{"compound": "S on the Ir site at the coincidence interface between IrAl(110) and O-terminated α-quartz SiO₂(0001)", "system": "one solute atom per 1.27 nm², matched at 10:6 surface cells, rotated by 0°, SiO2 strained by 1.4% and -0.6%", "method": "DFT-PBEsol", "remark": "the same calculation in r2SCAN missed its lab check; an idealized interface, with no sites tried inside the SiO2; the partner has distorted; the fracture surfaces are metastable; the conductor would break within itself first; the bare oxygen-rich face may have a lower form", "Rice-Wang change in work of separation per solute atom, solute on the IrAl fracture surface (negative if embrittling) [eV]": -2.14}
{"compound": "substitutional Cu on Ni sites at the NiAl(110)/TaN(0001) interface (WC-type TaN, Ta-terminated)", "system": "one solute atom per 1.51 nm², matched at 13:20 surface cells, rotated by 16.1°, TaN strained by 1.5% and -0.6%", "method": "RPBE", "remark": "the same calculation in r2SCAN missed its lab check; an idealized interface, with no sites tried inside the TaN; the conductor would break within itself first", "Rice-Wang change in work of separation per solute atom, solute on the TaN fracture surface (negative if embrittling) [eV]": 0.18}